Computed values

dissociative electron attachment to gas-phase WOBr4 yielding Br⁻ and WOBr3 | CCSD(T)//ωB97X-D3(BJ) (remark: not checked against measurements; some of this molecule's thresholds have a large triples correction) | thermochemical threshold at 0 K: -1.20 eV
adsorbate-free Si(001)-(2×1) with one As atom immediately below the reaction site, reaction SiH2Cl2(g) → SiHCl2* + H* (dissociative adsorption) at the two atoms of one dimer (bare Si and bare Si), 2.36 nm² cell | RPBE//r2SCAN+rVV10 (remark: r2SCAN+rVV10 missed its lab check on barriers) | activation barrier from the adsorbed state: 0.34 eV | relative energy of the transition state (zero = separated reactants): 0.50 eV | activation energy of the reverse reaction: 1.90 eV | overall activation energy, largest rise from any state to a later one: 0.50 eV
the gas-phase oxidative addition Ir(CH2CHCH2)(CO)2 + NH3 → IrH(CH2CHCH2)(NH2)(CO)2 | PW6B95-D3(BJ)//ωB97X-D3(BJ) (remark: the same calculation in ωB97M-V missed its lab check on activation energies) | activation enthalpy ΔH‡ at 298 K for the singlet pathway from isolated reactants: 145.8 kJ/mol
α-cristobalite SiO2(101) with 4.9 single silanols per nm², Ta atom (in C6H19N3OTa; bonded to 3 N and O, and to O of the surface) of the adsorbed product of the step O-Ta(NMe2)4* + H2O → O-Ta(NMe2)3(OH)* + HNMe2 (earlier: Ta(NMe2)5 binds at O-H and loses NMe2 as HNMe2), coverage 0.61 per nm² | r2SCAN ΔSCF on r2SCAN+rVV10 geometries (remark: its lab check passed, but had no case like this; its calibration, in a metal, may not carry over; the product may have lower forms; less sure for a transition metal in a compound) | EB(Ta 4f7/2) (adsorbate-free surface E_vac = 0, calibrated to one experimental line): 30.75 eV
cubic W in Im-3m, No. 229, W-site Pd impurity at the edge dislocation (b = 1/2⟨111⟩), Burgers vector 1/2⟨111⟩, line along ⟨112⟩, glide plane (110), one defect per 7.7 Å of line | DFT (PBEsol) | nearest-neighbor distance of Pd at the dislocation core: 2.51 Å | Löwdin Q(Pd), core site: 0.35 e | distance of the lowest-energy site from the dislocation core centre: 1.0 Å | excess Voronoi cell volume at its preferred segregation site in the solute-free core: -2.8 %
m-HfO2 (-111) slab in vacuum (P21/c, 6 cation layers), bare, doped with 1 Ta for Hf and 1 N for O per 44 Å² cell, dopants in the outermost cation layer | LDA on r2SCAN+rVV10 geometries (remark: the same calculation in r2SCAN+rVV10 missed its lab check) | segregation energy from the film's middle (negative if favorable): -0.438 eV per Ta
reaction RhCp(CO)2* + H* → Rh(CO)2* + CpH* on Rh(211) | r2SCAN+rVV10//rev-vdW-DF2 (remark: this method puts whole depositions too far uphill; a bond is so stretched that an adsorbate may be little more than its pieces; the slab's lower magnetic state isn't used) | ΔE_rxn (species adsorbed separately): 0.18 eV
Sn-doped polar orthorhombic (Pca2_1) Hf0.5Zr0.5O2 with Sn on 6.25% of the cation sites and uncompensated vacancies on 1.56% of the O sites, stress-free, one quasi-random Hf15Zr15Sn2O63 cell | r2SCAN+rVV10 | mass density ρ: 8.178 g/cc | effective polar-mode frequency: 304 1/cm